DFT results

When a near-interface Ge dangling bond backed by three Ge, HfO2 on Ge(001) (0.7 Å into the Ge from interface 2, the lower (001) face of Ge against HfO2, total charge 0, reaction: among the atoms of Ge• + HCl, a step that breaks Ge-Ge, Hf-O and O-H and forms Ge-H and Hf-Cl) is calculated with r²SCAN+rVV10 (remark: one path at one site in one model; the start was held apart, and is no minimum; not checked against measurements), the initial-state energy relative to the isolated neutral dangling bond and gas-phase HCl is -1.77 eV.